Calculated properties

formula & system & functional & remark & isotropic ²⁷Al hyperfine coupling a [MHz] & axial ²⁷Al hyperfine coupling b (A∥ = a + 2b) [MHz] \\
\hline
w-aluminium nitride & C$_{N}$–Zr$_{Al}$, charge -1, spin 1/2, about Cs symmetry, nucleus: Al with 1 C at 1.91 Å and 3 N at 1.91 to 1.93 Å, 3.29 Å from the atom with the most spin & DD-PBE0 on HSE06 geometries & rough, as it's sensitive to the k-mesh; the isotropic part lacks core polarization & 26.7 & 1.84 \\